Q: What does transition-state theory on r²SCAN+rVV10 give for the reaction Ru(EtCp)2 → C14H17Ru* + H* (by C-H scission, on the surface's metal atoms; Ru(EtCp)2 = bis(ethylcyclopentadienyl)ruthenium) at a full inhibitor layer of trimethoxy(propyl)silane (bound by Si(nPr)(OMe)3 → SiC5H13O2* + CH3O*; 1.7 per nm²), less one molecule per cell, on clean (100)-oriented TiN surface (lateral cell area 1.78 nm², under 10 Pa of gas) (remark: not checked against measurements; a higher saddle may lie on the way; from a constrained structure, not a true saddle; its electronic state is in doubt; other bonds change too; with estimated vibrations)?
A: The Arrhenius activation energy of the reaction from the adsorbed state (250 °C) is 1.04 eV, the log10 of the prefactor of the reaction from the adsorbed state in s⁻¹ (250 °C) is 13.5, the log10 of the rate constant of the reaction from the adsorbed state in s⁻¹ (250 °C) is 3.5, the log10 of the reverse rate constant in s⁻¹ (250 °C) is 13.0 and the log10 of the reaction probability per collision (250 °C) is -5.7.